Within HSE06, double perovskite Sr₂SmSbO₆ (remark: 4f levels left out) is found to have a calculated electronic band gap of 5.6 eV.